When tetragonal SeSn$_{2}$Te (No. 123) (using the Ge$_{2}$SeTe cell parameters) is calculated with DFT (r2SCAN), the mean distance to the nearest neighbour is 2.903 Å and the mean distance from the Sn site to its 6 nearest neighbours is 2.903 Å.

When a two-dimensional crystal of HfTe$_{4}$V is calculated with DFT (PBEsol), the mean distance to the nearest neighbour is 2.746 Å, the height between the outermost atoms is 3.611 Å, the lattice constant a is 3.725 Å, the lattice constant b is 6.410 Å and the mean distance from the Te site to its 3 nearest neighbours is 2.778 Å.

When monoclinic GaNPSb (No. 6) (uniaxial ε_[001] = +1.5%, ε$_{⊥}$ = 0) is calculated with DFT (PBEsol), the mean distance to the nearest neighbour is 2.128 Å, the shortest distance from N to its first shell of neighbours is 1.867 Å and the longest distance from N to its first shell of neighbours is 2.309 Å.

We ran DFT (PBEsol) on orthorhombic Hf$_{2}$NbO$_{8}$Zr (No. 38) (uniaxial ε_[100] = +1.5%, ε$_{⊥}$ = 0) and found that its mean distance to the nearest neighbour is 2.063 Å, its shortest distance from Zr to its first shell of neighbours is 2.083 Å and its longest distance from Zr to its first shell of neighbours is 2.363 Å.

When orthorhombic LiO$_{5}$Ta$_{2}$ (No. 59) (using the LiV$_{2}$O$_{5}$ cell parameters) is calculated with PBE+D3(BJ), the mean distance to the nearest neighbour is 1.897 Å and the mean distance from the Ta site to its first shell of neighbours is 1.819 Å.

When monoclinic Hg$_{2}$Se$_{3}$TeZn$_{2}$ (No. 6) (uniaxial ε_[100] = +2.4%, ε$_{⊥}$ = 0) is calculated with DFT (PBEsol), the mean distance to the nearest neighbour is 2.566 Å, the shortest distance from Te to its first shell of neighbours is 2.648 Å and the longest distance from Te to its first shell of neighbours is 2.771 Å.

When permingeatite (Cu$_{3}$SbSe$_{4}$) ([110]–[001] shear strain: +3%) is calculated with DFT (r2SCAN), the mean distance to the nearest neighbour is 2.422 Å, the shortest distance from Se to its first shell of neighbours is 2.395 Å and the longest distance from Se to its first shell of neighbours is 2.628 Å.

We ran DFT (PBEsol) on trigonal S$_{2}$SeSn$_{3}$ (No. 164) (using the Pb$_{3}$S$_{2}$Se cell parameters) and found that its mean distance to the nearest neighbour is 2.975 Å and its mean distance from the Sn site to its 6 nearest neighbours is 2.982 Å.

We ran DFT (PBE) on monoclinic Au$_{7}$InO$_{4}$ (No. 12) (+3% equibiaxial strain in (100), other strain components zero) (remark: doubtful) and found that its mean distance to the nearest neighbour is 2.143 Å, its shortest distance from O to its first shell of neighbours is 2.073 Å and its longest distance from O to its first shell of neighbours is 2.162 Å.

When trigonal Ga$_{3}$InSe$_{3}$Te (No. 156) ([1-100]–[11-20] shear strain: +2.4%) is calculated with PBE+D3(BJ), the mean distance to the nearest neighbour is 2.537 Å, the shortest distance from Te to its first shell of neighbours is 2.630 Å and the longest distance from Te to its first shell of neighbours is 2.638 Å.

We ran DFT (PBEsol) on rhombohedral AgSn (No. 166) (using the AgAl cell parameters) and found that its mean distance to the nearest neighbour is 2.769 Å and its mean distance from the Sn site to its 12 nearest neighbours is 2.841 Å.

We ran DFT (PBE) on tetragonal HfO$_{6}$RuSr$_{2}$ (No. 87) (uniaxial ε_[110] = +2.4%, ε$_{⊥}$ = 0) and found that its mean distance to the nearest neighbour is 2.151 Å, its shortest distance from O to its first shell of neighbours is 1.997 Å and its longest distance from O to its first shell of neighbours is 2.107 Å.